Calculated properties

At the r2SCAN + T-matrix and Boltzmann transport level, iron in an interstitial position (Fe$_\text{i}$) in wurtzite ZnO (charge +3, 5 unpaired electrons, no free-carrier scattering, averaged over directions) (remark: this method missed its lab check on dopants that give free carriers; the defect's scattering is probably a little low; leaves out scattering by the defect's spin or reorientation) shows a lattice thermal conductivity at 300 K (1e17 defects/cm³) of 47.9 W/(m K), a lattice thermal conductivity at 300 K (1e18 defects/cm³) of 46.6 W/(m K), a lattice thermal conductivity at 300 K (1e19 defects/cm³) of 38.8 W/(m K), a lattice thermal conductivity at 300 K (1e20 defects/cm³) of 20.1 W/(m K) and a lattice thermal conductivity at 300 K (1e21 defects/cm³) of 6.47 W/(m K).
According to HISS, dangling bond on a Si atom bonded to three Si, with added SH, near the interface of Si$_2$N$_2$O on Si(001) (1.0 Å into the Si from interface 2) (remark: one site in one model; the site was built around H, so may be tight; a lower structure may be missing; its depth differs with its charge; not checked against measurements) has a passivation reaction energy (negative if exothermic) exchanging atoms with orthorhombic S8 and H2 molecules (Fermi level at mid-gap of Si) of -0.36 eV and a passivation reaction energy (negative if exothermic) from H2S, releasing 1/2 H2 (Fermi level at mid-gap of Si) of 0.13 eV.
At the RPBE ΔSCF on r2SCAN+rVV10 geometries level, an O atom (in ClMoO2; bonded to Mo, and to W of the surface) of reacted MoO2Cl2 (split into ClMoO2 (on W) and Cl (on W)) on W(110), with half a layer of O in threefold hollows (2×1) (coverage 0.88 per nm²) (remark: its lab check passed, but had no case like this; other products may be lower) shows a core-level O 1s binding energy (from the Fermi level, calibrated to one measured line) of 530.42 eV.
According to rev-vdW-DF2, SiH$_3$F adsorbate on the Si-terminated (021) surface of ZrSi$_2$ (axis setting c < a < b) has a zero-point energy change on adsorption of 0.02 eV, a net Bader charge on the adsorbate of -0.12 e, a work function change on adsorption (one adsorbate per 0.92 nm²) of 0.26 eV and a highest harmonic wavenumber of the adsorbate of 2210 cm-1.